At the ωB97M-V/SMD//B3LYP-D4 level, Si–N bond cleavage by H2O, aided by H₂PO₄⁻(aq), in the Si(NHSiH₃)₂(OH)-NHSiH₃ cluster model of silicon nitride (3 extra explicit H2O, [etchant] = 1 M, associative alternative to the lowest pathway found) (remark: this method missed its lab check; ωB97M-V's Si-N barriers are far below those from measured etch rates) shows an activation free energy at 25 °C (largest rise from the reactants or any earlier minimum) of 77.3 kJ/mol.
According to ωB97M-V/SMD//B3LYP-D4, HF-mediated Si–Ge bond scission in the SiGe model cluster SiH(GeH₃)(OH)-GeH₃ in water (3 additional explicit H₂O, etchant at 1 mol L⁻¹, associative reaction path) (remark: this method missed its lab check; ωB97M-V's barriers for Ge and SiGe are far above those from measured etch rates) has an activation free energy at 25 °C (largest rise from the reactants or any earlier minimum) of 64.8 kJ/mol, a log10 of the Eyring rate constant per bond (s⁻¹) at 25 °C and 1 M etchant of 1.4 and a log10 of the bimolecular Eyring rate constant per bond (L mol⁻¹ s⁻¹, 25 °C, dilute limit) of 1.4.
According to PBE0-D3(BJ)/SMD//B3LYP-D4, the rupture of the Si–N linkage upon HF₂⁻ attack on Si(NH₂)(OH)₂–N(SiH₃)₂ (a molecular model of silicon nitride) in aqueous media (3 extra explicit H2O, [etchant] = 1 M, associative alternative to the lowest pathway found) (remark: this method missed its lab check; ωB97M-V's Si-N barriers are far below those from measured etch rates) has an activation free energy at 25 °C (largest rise from the reactants or any earlier minimum) of 63.2 kJ/mol.
According to PBE0-D3(BJ)/SMD//B3LYP-D4, the aqueous Si-Si cleavage reaction between HF and the Si(OH)₃-SiH₃ cluster model of silicon (1 further explicit water, etchant at 1 mol/L, an alternative to the lowest path found, associative path) (remark: this method missed its lab check) has an activation free energy at 25 °C (largest rise from the reactants or any earlier minimum) of 103.6 kJ/mol.